DFT results

| compound | system | functional | remark | In 1s binding energy shift in the initial-state approximation, relative to the In mean in the pristine film [eV] | initial-state chemical shift of the In 1s XPS binding energy from the same atom's defect-free value [eV] |
|---|---|---|---|---|---|
| low-density a-InGaZnO4 model with ρ = 5.24 g·cm⁻³ | In atom (bonded to 5 O; 2.74 Å from the defect) at interstitial H (charge -1; as a hydroxyl; nearest metals Ga at 2.5 Å, Ga at 2.7 Å, In at 2.7 Å, Ga at 3.3 Å and Zn at 3.3 Å) | r2SCAN meta-GGA | not checked against measurements; a learned potential made the glass; metals trap two of the electrons, and in HSE06 such forms are almost never as stable as charge +1; includes a lasting rearrangement of the glass; without the cell's charged background, about 0.2 eV higher per unit of positive charge; with the core hole its sign may differ | -0.17 | -0.48 |